* RbNa2NbO4 in I-42m, no. 121: a thermal average over PBEsol's bands (fitted to HSE06's) electrons' conductivity mass on HSE06's bands 0.650 mₑ
* Mg2Al2Po5 in P-3m1, temperature: 300, mass of: Po, mass: 79.0: Boltzmann equation in r²SCAN+rVV10, with Po's mass set to 79 share of the lattice thermal conductivity that is tunnelling between modes at 300 K by the Boltzmann equation in r2SCAN, with one element's mass changed 5.81 %, share of the heat-carrying phonons' scattering that is by four-phonon collisions at 300 K by the Boltzmann equation in r2SCAN, with one element's mass changed 15.2 %, free path beyond which half of the heat is carried at 300 K by the Boltzmann equation in r2SCAN, with one element's mass changed 20.8 nm, lattice thermal conductivity along a at 300 K by the Boltzmann equation in r2SCAN, with one element's mass changed 3.02 W/(m K), lattice thermal conductivity along b at 300 K by the Boltzmann equation in r2SCAN, with one element's mass changed 3.02 W/(m K), lattice thermal conductivity along c at 300 K by the Boltzmann equation in r2SCAN, with one element's mass changed 0.89 W/(m K)
* K3Mn2O8 in R-3m: r²SCAN+U formation energy -1.55 eV per atom
* CuHg2BS4 in I-4, no. 82: HSE06 formation energy -0.33 eV per atom
* Hg8Pb3 in P-1, no. 2, (001) surface: r2SCAN surface energy 0.30 J/m²
* Mg2Ga2Se2S3 in P1, no. 1: r2SCAN density 3.45 g/cm³, energy above competing phases 61 meV/atom, cohesive energy 3.68 eV/atom
* RhAs2O6 in P4_2/mnm, no. 136: r²SCAN+DMFT at 600 K resistivity's change with a tenth of the assumed scattering rate 89 %
* InGeS3 in P-31m, no. 162, (0001) surface: r²SCAN+rVV10 surface energy 0.13 J/m²